Computed values

According to PBEsol, Zr2WTi2C5 (space group R3m) (-1% strain applied along the [0001] axis) has a density of states within about 0.2 eV of the Fermi energy of 0.275 states/eV per atom, a total energy per atom referenced to zero strain of 1.546 meV per atom and a uniaxial stress σ (positive in tension) of -4.146 GPa.
According to rVV10, V5Te2 (space group I4/mmm) has an elastic stiffness c33 of 88.82 GPa, an elastic stiffness c44 of 12.67 GPa and an isotropic Poisson ratio (VRH) of 0.313.